Computed values

Task: estimate the DFT-r2SCAN result for CaCrIn₅ (P4/mmm, no. 123).
Answer: mean Bader basin volume (Ca) 14.3 Å³, mean Bader basin volume (Cr) 15.9 Å³ and mean Bader basin volume (In) 28.3 Å³

Q: What does DFT-r2SCAN give for Mg5Pd6Au (Immm)?
A: The mean Bader basin volume (Mg) is 5.5 Å³, the mean Bader basin volume (Pd) is 23.3 Å³ and the mean Bader basin volume (Au) is 21.1 Å³.

Task: estimate the r2SCAN+rVV10 result for Tl₂SeO₃ (C2/m, no. 12).
Answer: mean Bader basin volume (Tl) 29.2 Å³, mean Bader basin volume (Se) 16.9 Å³ and mean Bader basin volume (O) 15.4 Å³

Task: estimate the r2SCAN+rVV10 result for Ba₂MnSnTe₅ (Cmc2₁, no. 36).
Answer: mean Bader basin volume (Ba) 28.4 Å³, mean Bader basin volume (Mn) 16.4 Å³, mean Bader basin volume (Sn) 25.2 Å³ and mean Bader basin volume (Te) 44.1 Å³

Task: estimate the DFT-r2SCAN result for La₂Ir₃Ga (R-3m, no. 166).
Answer: mean Bader basin volume (La) 19.1 Å³, mean Bader basin volume (Ir) 21.1 Å³ and mean Bader basin volume (Ga) 13.3 Å³

Q: What does r2SCAN+rVV10 give for AgSn2As3 (Cc)?
A: The mean Bader basin volume (Ag) is 23.8 Å³, the mean Bader basin volume (Sn) is 25.6 Å³ and the mean Bader basin volume (As) is 29.7 Å³.

Task: estimate the r2SCAN+U result for Cs₃Hg₂NiF₉ (P-3m1, no. 164).
Answer: mean Bader basin volume (Cs) 30.9 Å³, mean Bader basin volume (Hg) 17.4 Å³, mean Bader basin volume (Ni) 8.9 Å³ and mean Bader basin volume (F) 13.9 Å³

Q: What does DFT-r2SCAN give for Sr₃Ag₂Ga₉ (Immm, no. 71)?
A: The mean Bader basin volume (Sr) is 18.4 Å³, the mean Bader basin volume (Ag) is 22.1 Å³ and the mean Bader basin volume (Ga) is 21.4 Å³.

Task: estimate the DFT-r2SCAN result for NaPdUS₃ (Cmcm, no. 63).
Answer: mean Bader basin volume (Na) 10.3 Å³, mean Bader basin volume (Pd) 19.6 Å³, mean Bader basin volume (U) 18.5 Å³ and mean Bader basin volume (S) 27.1 Å³

Task: estimate the DFT-r2SCAN result for Y₃Mg₂RhIr₂Zn (Amm2, no. 38).
Answer: mean Bader basin volume (Y) 15.5 Å³, mean Bader basin volume (Mg) 6.8 Å³, mean Bader basin volume (Rh) 33.5 Å³, mean Bader basin volume (Ir) 34.2 Å³ and mean Bader basin volume (Zn) 16.9 Å³

Task: estimate the DFT-r2SCAN result for Na₂Si₂O₅ (P2₁/c, no. 14).
Answer: mean Bader basin volume (Na) 9.0 Å³, mean Bader basin volume (Si) 2.8 Å³ and mean Bader basin volume (O) 19.2 Å³

Q: What does DFT-r2SCAN give for Ca3TlN (Pm-3m)?
A: The mean Bader basin volume (Ca) is 15.0 Å³, the mean Bader basin volume (Tl) is 52.7 Å³ and the mean Bader basin volume (N) is 21.1 Å³.

Q: What does DFT-r2SCAN give for LaSnS₃ (Pnma, no. 62)?
A: The mean Bader basin volume (La) is 20.8 Å³, the mean Bader basin volume (Sn) is 17.3 Å³ and the mean Bader basin volume (S) is 25.2 Å³.

Task: estimate the r2SCAN+rVV10 result for OsOF₅ (Pna2₁, no. 33).
Answer: mean Bader basin volume (Os) 9.0 Å³, mean Bader basin volume (O) 14.1 Å³ and mean Bader basin volume (F) 13.6 Å³

Task: estimate the r2SCAN+U result for Eu₂Mo₂O₇ (R-3m, no. 166).
Answer: mean Bader basin volume (Eu) 15.3 Å³, mean Bader basin volume (Mo) 10.5 Å³ and mean Bader basin volume (O) 12.9 Å³

Task: estimate the DFT-r2SCAN result for Ba₂LaIrO₆ (P4₂/m, no. 84).
Answer: mean Bader basin volume (Ba) 23.7 Å³, mean Bader basin volume (La) 17.3 Å³, mean Bader basin volume (Ir) 11.1 Å³ and mean Bader basin volume (O) 13.6 Å³